First-principles data

hybrid DFT (HSE06) gives S substituting for O (5-fold site) in NaLaTiO4 (P4/nmm) (3.12% S) a calculated widest gap near the Fermi level of 3.801 eV and a calculated gap between filled and empty levels of 3.801 eV.

AM05 gives neutral antisite Si on the Nb sublattice in NbWGeSi3 (P4mm, tetragonal) (24-atom supercell) a density of states within about 0.4 eV of the Fermi level of 0.326 states/eV per atom.

DFT-LDA gives the (010) surface of Mg2Cd3Se2Te3 (Imm2) (6.7 Å film) an ionization potential of 5.57 eV.

DFT (PBEsol) gives neutral antisite Hf on the Pd sublattice in Hf2ZrPd4Si4 (C2/m, monoclinic) (vs. pure elements, 33 atoms/cell) a formation energy of 2.26 eV.

r²SCAN+SOC predicts that the (100) facet of Hf2Nb3C2N3 (C2/m, monoclinic) (4.6 Å slab) (remark: doubtful: it includes the strain energy of another functional's geometry) has a surface energy of 3.81 J/m².

DFT-LDA gives the (110) facet of MoRu3Al2 (P4/mmm, tetragonal) (8.4 Å slab) (remark: doubtful: it includes the strain energy of another functional's geometry) a surface energy of 2.91 J/m².

DFT (PBEsol) predicts that the (110) facet of TiRhCuSn (F-43m, cubic) (4.4 Å slab) has a work function of 4.43 eV.

SevenNet-l3i5 (machine-learned potential) gives neutral antisite Sc on the Ag sublattice (site 2 of 2) in Sc3PdAg3O8 (C2/m, monoclinic) (vs. pure elements, 30 atoms/cell) a formation energy of -5.49 eV.

DFT (r2SCAN) predicts that Ca2ZrSnN4 (P2/m, monoclinic) has a hole mass (harmonic mean over directions) of 0.430 m_e.

r²SCAN+rVV10 predicts that Ni incorporated on the Mn sublattice in orthorhombic LaMnO3 (1 in every 8 substituted) has a net spin moment of the cell of 29 μB and a largest spin moment on one atom of 3.696 μB.

DFT (r2SCAN) predicts that ordered Hf2Ge0.5Si0.5 (P4/mcc, tetragonal) has a volume of 18.9 Å³ per atom.

PET-OMat-S (machine-learned potential) predicts that PtNi3Al4 (I4/mmm, tetragonal) has a lowest optical phonon at the zone centre (negative if imaginary) of 88.60 cm⁻¹.